Computed values

Q: What does DFT (r2SCAN) give for hexagonal CaGe2Rh3 (space group P6/mmm, hexagonal)?
A: The Hill shear modulus is 81.82 GPa, the E_VRH is 207.9 GPa, the single-crystal elastic constant C11 is 233.6 GPa, the single-crystal elastic constant C12 is 74.58 GPa, the single-crystal elastic constant C13 is 112.7 GPa and the single-crystal elastic constant C33 is 324.3 GPa.

Task: estimate the DFT (PBEsol) result for orthorhombic AsCdGeP (space group I212121, orthorhombic).
Answer: Hill shear modulus 32.66 GPa, E_VRH 84.24 GPa, VRH Poisson's ratio 0.290, longitudinal wave velocity of the polycrystalline aggregate 4.630 km s⁻¹, transverse acoustic velocity vT in polycrystalline form 2.520 km s⁻¹ and elastic-constant Debye temperature TD 292.2 K

Q: What does PET-MAD-S 1.6 (machine-learned potential) give for tetragonal AuCsS2 (space group P4/mbm, tetragonal)?
A: The Hill shear modulus is 13.89 GPa, the E_VRH is 35.81 GPa, the single-crystal elastic constant C11 is 36.40 GPa, the single-crystal elastic constant C12 is 17.60 GPa, the single-crystal elastic constant C13 is 12.44 GPa and the single-crystal elastic constant C33 is 123.0 GPa.

Q: What does MACE-MPA-0 (machine-learned potential) give for TaNbRh6Co6Al2 (space group Imm2)?
A: The Hill shear modulus is 68.00 GPa, the E_VRH is 184.1 GPa, the highest Γ-point phonon frequency of the simulation cell is 298.0 1/cm, the mixing enthalpy with respect to Amm2 TaRh3Co3Al and Amm2 NbRh3Co3Al is -0.731 meV atom⁻¹, the VRH Poisson's ratio is 0.353 and the longitudinal wave velocity of the polycrystalline aggregate is 5.461 km s⁻¹.

Q: What does PET-OMAD-S (machine-learned potential) give for GaAl3As2Sb2 (space group P3m1)?
A: The Hill shear modulus is 28.96 GPa, the E_VRH is 74.03 GPa, the single-crystal elastic constant C11 is 94.16 GPa, the single-crystal elastic constant C12 is 38.46 GPa, the single-crystal elastic constant C13 is 29.93 GPa and the single-crystal elastic constant C33 is 116.4 GPa.

Task: estimate the PET-OMat-S (machine-learned potential) result for orthorhombic CoZr4 (space group Ibam, orthorhombic).
Answer: Hill shear modulus 25.31 GPa, E_VRH 69.62 GPa, VRH Poisson's ratio 0.375, longitudinal wave velocity of the polycrystalline aggregate 4.311 km s⁻¹, transverse acoustic velocity vT in polycrystalline form 1.928 km s⁻¹ and elastic-constant Debye temperature TD 236.0 K

Q: What does PET-OMAD-S (machine-learned potential) give for monoclinic IrSi2Ti2 (space group C2/m, monoclinic)?
A: The Hill shear modulus is 86.31 GPa, the E_VRH is 221.0 GPa, the VRH Poisson's ratio is 0.280, the longitudinal wave velocity of the polycrystalline aggregate is 6.036 km s⁻¹, the transverse acoustic velocity vT in polycrystalline form is 3.335 km s⁻¹ and the elastic-constant Debye temperature TD is 451.4 K.

Q: What does SevenNet-l3i5 (machine-learned potential) give for rhombohedral GeSeSnTe (space group R3m, rhombohedral)?
A: The Hill shear modulus is 14.58 GPa, the E_VRH is 38.19 GPa, the single-crystal elastic constant C11 is 67.98 GPa, the single-crystal elastic constant C12 is 23.97 GPa, the single-crystal elastic constant C13 is 25.20 GPa and the single-crystal elastic constant C33 is 34.45 GPa.

Task: estimate the MACE-MPA-0+D3(BJ) (machine-learned potential) result for triclinic CdGa2Se2Te2 (space group P1, triclinic).
Answer: Hill shear modulus 18.48 GPa, E_VRH 47.42 GPa and VRH Poisson's ratio 0.283

Task: estimate the SevenNet-l3i5 (machine-learned potential) result for triclinic CoIrRhTa (space group P-1, triclinic).
Answer: Hill shear modulus 81.70 GPa, E_VRH 222.3 GPa, VRH Poisson's ratio 0.361, longitudinal wave velocity of the polycrystalline aggregate 4.899 km s⁻¹, transverse acoustic velocity vT in polycrystalline form 2.288 km s⁻¹ and elastic-constant Debye temperature TD 316.5 K

Task: estimate the EAM (force field) result for orthorhombic Co8Ni4TaTi2W (space group Fmm2, orthorhombic).
Answer: Hill shear modulus 57.55 GPa, E_VRH 155.5 GPa, highest Γ-point phonon frequency of the simulation cell 340.9 1/cm, VRH Poisson's ratio 0.351, longitudinal wave velocity of the polycrystalline aggregate 5.050 km s⁻¹ and transverse acoustic velocity vT in polycrystalline form 2.418 km s⁻¹

Q: What does vdW-DF2 give for rhombohedral CaO6PbSrZr (space group R3, rhombohedral)?
A: The Hill shear modulus is 52.97 GPa, the E_VRH is 136.2 GPa, the single-crystal elastic constant C11 is 202.2 GPa, the single-crystal elastic constant C12 is 90.74 GPa, the single-crystal elastic constant C13 is 64.48 GPa and the single-crystal elastic constant C33 is 137.7 GPa.

Task: estimate the PET-MAD-S 1.6 (machine-learned potential) result for triclinic C2Hf4MoN4Nb (space group P1, triclinic).
Answer: Hill shear modulus 163.6 GPa, E_VRH 403.9 GPa, highest Γ-point phonon frequency of the simulation cell 675.6 1/cm, mixing enthalpy with respect to Amm2 Hf4NbMoN6 and Amm2 Hf4NbMoC6 -21.83 meV atom⁻¹, VRH Poisson's ratio 0.234 and longitudinal wave velocity of the polycrystalline aggregate 6.262 km s⁻¹

Task: estimate the MACE-MPA-0+D3(BJ) (machine-learned potential) result for monoclinic Al2GaIn7P8Sb2 (space group Pm, monoclinic).
Answer: Hill shear modulus 24.61 GPa, E_VRH 65.94 GPa, highest Γ-point phonon frequency of the simulation cell 421.5 1/cm, mixing enthalpy with respect to R3m In4AlP4Sb and R3m Ga4AlP4Sb 10.41 meV atom⁻¹, VRH Poisson's ratio 0.340 and empirically estimated Vickers hardness 3.716 GPa

Q: What does PET-MAD-S 1.6 (machine-learned potential) give for hexagonal Hf2N4NbZr (space group P-6m2, hexagonal)?
A: The Hill shear modulus is 178.0 GPa, the E_VRH is 424.9 GPa, the single-crystal elastic constant C11 is 480.4 GPa, the single-crystal elastic constant C12 is 117.2 GPa, the single-crystal elastic constant C13 is 86.94 GPa and the single-crystal elastic constant C33 is 535.7 GPa.

Task: estimate the PET-OMat-S (machine-learned potential) result for tetragonal GaMg4Sn5 (space group P4/mmm, tetragonal).
Answer: Hill shear modulus 10.33 GPa, E_VRH 28.81 GPa, single-crystal elastic constant C11 72.75 GPa, single-crystal elastic constant C12 26.91 GPa, single-crystal elastic constant C13 36.09 GPa and single-crystal elastic constant C33 64.18 GPa